{"compound": "CdSiPAs", "space_group": "I212121", "system": "Sn substituting for Si, 1 in 10", "method": "HSE06", "computed widest gap near the Fermi level [eV]": 1.838, "computed gap between filled and empty levels [eV]": 1.838}
{"compound": "monoclinic TaNbMoP₃", "space_group": "Cm, No. 8", "system": "(010) face, 4.9 Å thick layer", "method": "PBEsol", "density of states within about 0.2 eV of the Fermi level [states/eV per atom]": 0.484}
{"compound": "trigonal BaAlSnH", "space_group": "P3m1, No. 156", "system": "(112̄0) face, 4.6 Å thick layer", "method": "HISS", "computed smallest direct gap [eV]": 1.147}
{"compound": "trigonal Pd₂AuAgSn₄", "space_group": "P3̄m1, No. 164", "system": "(101̄0) face, 10.8 Å thick layer", "method": "r2SCAN", "surface energy [J/m²]": 0.82}